PET-OMat-S (machine-learned potential) gives PdHgIn4 (P4/mmm) a shear modulus (Hill average) of 13.12 GPa, a Young's modulus (Hill average) of 35.74 GPa, an elastic constant C11 of 63.53 GPa, an elastic constant C12 of 34.66 GPa, an elastic constant C13 of 34.49 GPa and an elastic constant C33 of 55.59 GPa. PET-OMAD-S (machine-learned potential) gives Zr₂PdAuGa₂ (P3m1) (ordering with P3m1 symmetry, 25% of pairs unlike) a shear modulus (Hill average) of 37.99 GPa, a Young's modulus (Hill average) of 102.1 GPa, a highest zone-centre vibration of the computed cell of 223.1 cm⁻¹, an energy relative to the P-3m1 order with 25% unlike pairs of 2.010 meV/atom, a Poisson's ratio (Hill average) of 0.343 and a longitudinal speed of sound in a polycrystal of 3.989 km/s. PET-OMat-S (machine-learned potential) gives MgScSi₆ (P4/mmm) (in the unit cell of MgScGa₆) a shear modulus (Hill average) of 6.52 GPa, a Young's modulus (Hill average) of 18.64 GPa, an elastic constant C11 of 62.17 GPa, an elastic constant C12 of 37.98 GPa, an elastic constant C13 of 36.65 GPa and an elastic constant C33 of 54.50 GPa. GFN1-xTB (tight binding) gives Pb₃SnTe₄ (Cmmm) a shear modulus (Hill average) of 54.05 GPa, a Young's modulus (Hill average) of 137.4 GPa, a Poisson's ratio (Hill average) of 0.271, a longitudinal speed of sound in a polycrystal of 4.370 km/s, a transverse speed of sound in a polycrystal of 2.450 km/s and an elastic Debye temperature of 264.7 K.